Calculated properties

| formula | case | method | remark | result |
|---|---|---|---|---|
| amorphous Al2O3 surface with OH at an areal density of 7.2 nm⁻² | O atom (in a molecule with no bond to the surface; bonded to C; one of 3 alike) of intact adsorbed tricarbonyl(1,3-cyclohexadiene)ruthenium, adsorbed at a surface density of 0.90 × 10¹⁴ per cm² | PBEsol ΔSCF on r2SCAN+rVV10 geometries | not checked against measurements; one small patch, and a learned potential made the glass; the surface is metastable, as it has a lower form | core-level O 1s binding-energy shift (relative to O bonded to C in gaseous Ru(chd)(CO)3) -0.32 eV |
| ferroelectric lithium metatantalate | Mn(Ta) | r²SCAN | - | distance from the Mn atom to its nearest neighbour, O (charge +2) 1.66 Å; displacement of the Mn atom from the lattice site (charge +2) 0.07 Å; distance from the Mn atom to its nearest neighbour, O (charge -1) 1.87 Å; displacement of the Mn atom from the lattice site (charge -1) 0.02 Å; distance from the Mn atom to its nearest neighbour, O (charge -2) 1.91 Å; displacement of the Mn atom from the lattice site (charge -2) 0.02 Å |